First-principles data

r2SCAN meta-GGA run on ZnO (P63mc) with Nb on 6.25% of the Zn sites (2.6×10²¹ cm⁻³), periodic array of neutral dopants, at the undoped r2SCAN lattice (remark: not checked against measurements) finished: direction-averaged linear strain of the lattice at zero stress = 0.755 %, fractional change in the c lattice constant if the supercell were relaxed = -0.636 %, linear strain transverse to c on releasing the cell constraint = 1.450 %, dopant lattice expansion coefficient β = (Δa/a)/N = 2.85 Å³, calculated energy gap change attributable purely to doping-induced lattice strain = -0.008 eV
r2SCAN meta-GGA run on Ga-doped Ge (Fd-3m, 2.0×10²⁰ cm⁻³, 0.463 at.% substitutional Ga), neutral dopants in a periodic supercell, undoped r2SCAN lattice parameters finished: direction-averaged linear strain of the lattice at zero stress = 0.000 %, dopant lattice expansion coefficient β = (Δa/a)/N = -0.01 Å³
r2SCAN meta-GGA run on SnO2 (P42/mnm) with Ta on 6.25% of the Sn sites (1.7×10²¹ cm⁻³), periodic array of neutral dopants, at the undoped r2SCAN lattice (remark: not checked against measurements) finished: direction-averaged linear strain of the lattice at zero stress = 0.293 %, fractional change in the c lattice constant if the supercell were relaxed = 0.265 %, linear strain transverse to c on releasing the cell constraint = 0.307 %, dopant lattice expansion coefficient β = (Δa/a)/N = 1.70 Å³, calculated energy gap change attributable purely to doping-induced lattice strain = -0.101 eV
r2SCAN meta-GGA run on Si (Fd-3m) with Sb on 1.85% of the Si sites (9.2×10²⁰ cm⁻³), periodic array of neutral dopants, at the undoped r2SCAN lattice finished: direction-averaged linear strain of the lattice at zero stress = 0.294 %, dopant lattice expansion coefficient β = (Δa/a)/N = 3.20 Å³
r2SCAN meta-GGA run on bulk InP (F-43m) in which 3.7% of the indium sites are occupied by germanium (impurity density 7.3×10²⁰ cm⁻³), ordered array of charge-neutral dopants, undoped lattice constants from r2SCAN+rVV10 (remark: not checked against measurements) finished: direction-averaged linear strain of the lattice at zero stress = -0.102 %, dopant lattice expansion coefficient β = (Δa/a)/N = -1.41 Å³, calculated energy gap change attributable purely to doping-induced lattice strain = 0.018 eV
r2SCAN meta-GGA run on bulk SiGe (F-43m) in which 0.926% of the silicon sites are occupied by antimony (impurity density 2.2×10²⁰ cm⁻³), atomically ordered alloy, neutral dopants on a regular lattice, r2SCAN cell of the dopant-free crystal (remark: not checked against measurements) finished: direction-averaged linear strain of the lattice at zero stress = 0.078 %, dopant lattice expansion coefficient β = (Δa/a)/N = 3.58 Å³, calculated energy gap change attributable purely to doping-induced lattice strain = 0.004 eV
r2SCAN meta-GGA run on SnO2 (P42/mnm) with Ce on 4.17% of the Sn sites (1.1×10²¹ cm⁻³), periodic array of neutral dopants, at the undoped r2SCAN lattice (remark: not checked against measurements) finished: direction-averaged linear strain of the lattice at zero stress = 0.415 %, fractional change in the c lattice constant if the supercell were relaxed = 0.518 %, linear strain transverse to c on releasing the cell constraint = 0.364 %, dopant lattice expansion coefficient β = (Δa/a)/N = 3.61 Å³, calculated energy gap change attributable purely to doping-induced lattice strain = -0.149 eV
r2SCAN meta-GGA run on Si3Ge (P-4m2) with Te on 2.08% of the Si sites (7.5×10²⁰ cm⁻³), ordered alloy, periodic array of neutral dopants, site beside 2 Si and 2 Ge, at the undoped r2SCAN lattice, site symmetry mm2 (remark: not checked against measurements; another form is close in energy, and other methods may prefer it; rough, as the carriers share unlike valleys) finished: direction-averaged linear strain of the lattice at zero stress = 0.300 %, fractional change in the c lattice constant if the supercell were relaxed = 0.368 %, linear strain transverse to c on releasing the cell constraint = 0.266 %, dopant lattice expansion coefficient β = (Δa/a)/N = 3.98 Å³, calculated energy gap change attributable purely to doping-induced lattice strain = 0.015 eV
r2SCAN meta-GGA run on bulk SiGe (F-43m) in which 3.12% of the germanium sites are occupied by tin (impurity density 7.3×10²⁰ cm⁻³), atomically ordered alloy, neutral dopants on a regular lattice, r2SCAN cell of the dopant-free crystal (remark: not checked against measurements) finished: direction-averaged linear strain of the lattice at zero stress = 0.259 %, dopant lattice expansion coefficient β = (Δa/a)/N = 3.54 Å³, calculated energy gap change attributable purely to doping-induced lattice strain = 0.012 eV
r2SCAN meta-GGA run on Ge-doped InAs (F-43m, 6.25% of As sites substituted, 1.1×10²¹ cm⁻³), ordered array of charge-neutral dopants, undoped lattice constants from r2SCAN+rVV10 (remark: not checked against measurements) finished: direction-averaged linear strain of the lattice at zero stress = 0.030 %, dopant lattice expansion coefficient β = (Δa/a)/N = 0.27 Å³, calculated energy gap change attributable purely to doping-induced lattice strain = -0.005 eV
r2SCAN meta-GGA run on bulk GaAs (F-43m) in which 1.56% of the gallium sites are occupied by zinc (impurity density 3.4×10²⁰ cm⁻³), neutral dopants in a periodic supercell, undoped r2SCAN lattice parameters finished: direction-averaged linear strain of the lattice at zero stress = -0.019 %, dopant lattice expansion coefficient β = (Δa/a)/N = -0.55 Å³
r2SCAN meta-GGA run on R3m-phase InGaZnO4 doped on the Ga site at Sb/(Sb + Ga) = 11.1 at.% (1.4×10²¹ Sb atoms/cm³), crystalline, separate Ga and Zn layers, periodic dopants (q = 0), cell fixed to the undoped r2SCAN lattice (remark: not checked against measurements) finished: direction-averaged linear strain of the lattice at zero stress = 0.642 %, fractional change in the c lattice constant if the supercell were relaxed = 0.509 %, linear strain transverse to c on releasing the cell constraint = 0.708 %, dopant lattice expansion coefficient β = (Δa/a)/N = 4.71 Å³, calculated energy gap change attributable purely to doping-induced lattice strain = -0.071 eV
r2SCAN meta-GGA run on 7.6×10²⁰ cm⁻³ Bi-doped SiC (polytype 3C, F-43m, Si-site dopant fraction 1.56%), neutral dopants in a periodic supercell, undoped r2SCAN lattice parameters (remark: not checked against measurements) finished: direction-averaged linear strain of the lattice at zero stress = 0.307 %, dopant lattice expansion coefficient β = (Δa/a)/N = 4.07 Å³, calculated energy gap change attributable purely to doping-induced lattice strain = 0.006 eV
r2SCAN meta-GGA run on bulk GaAs (F-43m) in which 3.12% of the arsenic sites are occupied by selenium (impurity density 6.9×10²⁰ cm⁻³), neutral dopants in a periodic supercell, undoped r2SCAN lattice parameters (remark: rough, as the carriers share unlike valleys) finished: direction-averaged linear strain of the lattice at zero stress = 0.250 %, dopant lattice expansion coefficient β = (Δa/a)/N = 3.65 Å³
r2SCAN meta-GGA run on Ge (Fd-3m) with As on 3.12% of the Ge sites (1.4×10²¹ cm⁻³), periodic array of neutral dopants, at the undoped r2SCAN lattice (remark: rough, as the carriers share unlike valleys) finished: direction-averaged linear strain of the lattice at zero stress = 0.316 %, dopant lattice expansion coefficient β = (Δa/a)/N = 2.31 Å³
r2SCAN meta-GGA run on 3C-SiC (space group F-43m) doped with 3.0×10²¹ cm⁻³ Sn occupying 6.25% of the Si sites, neutral dopants in a periodic supercell, undoped r2SCAN lattice parameters (remark: not checked against measurements) finished: direction-averaged linear strain of the lattice at zero stress = 0.997 %, dopant lattice expansion coefficient β = (Δa/a)/N = 3.30 Å³, calculated energy gap change attributable purely to doping-induced lattice strain = 0.019 eV
r2SCAN meta-GGA run on Nb-doped ZnO (P63mc, 2.78% of Zn sites substituted, 1.2×10²¹ cm⁻³), periodic array of neutral dopants, at the undoped r2SCAN lattice, site symmetry m (remark: not checked against measurements; another form is close in energy, and other methods may prefer it) finished: direction-averaged linear strain of the lattice at zero stress = 0.367 %, fractional change in the c lattice constant if the supercell were relaxed = -0.178 %, linear strain transverse to c on releasing the cell constraint = 0.639 %, dopant lattice expansion coefficient β = (Δa/a)/N = 3.12 Å³, calculated energy gap change attributable purely to doping-induced lattice strain = -0.006 eV
r2SCAN meta-GGA run on O-doped GaN (P63mc, 6.25% of N sites substituted, 2.7×10²¹ cm⁻³), neutral dopants in a periodic supercell, undoped r2SCAN lattice parameters (remark: not checked against measurements) finished: direction-averaged linear strain of the lattice at zero stress = 0.407 %, fractional change in the c lattice constant if the supercell were relaxed = 0.533 %, linear strain transverse to c on releasing the cell constraint = 0.344 %, dopant lattice expansion coefficient β = (Δa/a)/N = 1.48 Å³, calculated energy gap change attributable purely to doping-induced lattice strain = -0.088 eV
r2SCAN meta-GGA run on Sn-doped Ge (Fd-3m, 6.8×10²⁰ cm⁻³, 1.56 at.% substitutional Sn), neutral dopants in a periodic supercell, undoped r2SCAN lattice parameters finished: direction-averaged linear strain of the lattice at zero stress = 0.251 %, dopant lattice expansion coefficient β = (Δa/a)/N = 3.68 Å³
r2SCAN meta-GGA run on R3m-phase InGaZnO4 doped on the Ga site at Si/(Si + Ga) = 11.1 at.% (1.4×10²¹ Si atoms/cm³), crystalline, separate Ga and Zn layers, periodic dopants (q = 0), cell fixed to the undoped r2SCAN lattice (remark: not checked against measurements) finished: direction-averaged linear strain of the lattice at zero stress = -0.072 %, fractional change in the c lattice constant if the supercell were relaxed = -0.227 %, linear strain transverse to c on releasing the cell constraint = 0.005 %, dopant lattice expansion coefficient β = (Δa/a)/N = -0.53 Å³, calculated energy gap change attributable purely to doping-induced lattice strain = 0.012 eV
r2SCAN meta-GGA run on 7.6×10²⁰ cm⁻³ In-doped SiC (polytype 3C, F-43m, C-site dopant fraction 1.56%), neutral dopants in a periodic supercell, undoped r2SCAN lattice parameters (remark: not checked against measurements) finished: direction-averaged linear strain of the lattice at zero stress = 0.569 %, dopant lattice expansion coefficient β = (Δa/a)/N = 7.52 Å³, calculated energy gap change attributable purely to doping-induced lattice strain = 0.011 eV
r2SCAN meta-GGA run on R3m InGaZnO4 with Tl substituted for 6.25% of the In atoms (7.7×10²⁰ cm⁻³), crystalline, separate Ga and Zn layers, periodic dopants (q = 0), cell fixed to the undoped r2SCAN lattice (remark: not checked against measurements) finished: direction-averaged linear strain of the lattice at zero stress = 0.097 %, fractional change in the c lattice constant if the supercell were relaxed = 0.035 %, linear strain transverse to c on releasing the cell constraint = 0.128 %, dopant lattice expansion coefficient β = (Δa/a)/N = 1.26 Å³, calculated energy gap change attributable purely to doping-induced lattice strain = -0.010 eV
r2SCAN meta-GGA run on bulk SiGe (F-43m) in which 3.7% of the germanium sites are occupied by tin (impurity density 8.7×10²⁰ cm⁻³), atomically ordered alloy, neutral dopants on a regular lattice, r2SCAN cell of the dopant-free crystal (remark: not checked against measurements) finished: direction-averaged linear strain of the lattice at zero stress = 0.312 %, dopant lattice expansion coefficient β = (Δa/a)/N = 3.60 Å³, calculated energy gap change attributable purely to doping-induced lattice strain = 0.014 eV
r2SCAN meta-GGA run on SnO2 (P42/mnm) with Bi on 6.25% of the Sn sites (1.7×10²¹ cm⁻³), periodic array of neutral dopants, at the undoped r2SCAN lattice (remark: not checked against measurements) finished: direction-averaged linear strain of the lattice at zero stress = 0.541 %, fractional change in the c lattice constant if the supercell were relaxed = 0.623 %, linear strain transverse to c on releasing the cell constraint = 0.500 %, dopant lattice expansion coefficient β = (Δa/a)/N = 3.14 Å³, calculated energy gap change attributable purely to doping-induced lattice strain = -0.192 eV